{"formula": "Sr₂CuO₃ (distrontium copper trioxide)", "sg": "No. 71", "case": "(001) facet, 6.3-Å-thick slab", "xc": "r²SCAN", "work function Φ [eV]": 1.95}
{"formula": "WMn₂B₄", "sg": "No. 71", "case": "(010) facet, 6.2-Å-thick slab", "xc": "PBE", "work function Φ [eV]": 4.94}
{"formula": "NiSi (nickel monosilicide)", "case": "(001) slab, ca. 9 Å thick", "xc": "r²SCAN", "work function Φ [eV]": 4.80}
{"formula": "Hf₂Si (dihafnium silicide)", "sg": "No. 140", "case": "(100) facet, 9.7-Å-thick slab", "xc": "PBE", "work function Φ [eV]": 3.06}